Q: What does r²SCAN+rVV10 give for ScCd2RbBr8 (space group C2/m, no. 12)?
A: The formation energy relative to the convex hull is 83 meV/atom, the crystal binding energy relative to isolated atoms is 3.07 eV atom⁻¹ and the crystal density is 4.18 g/cm3.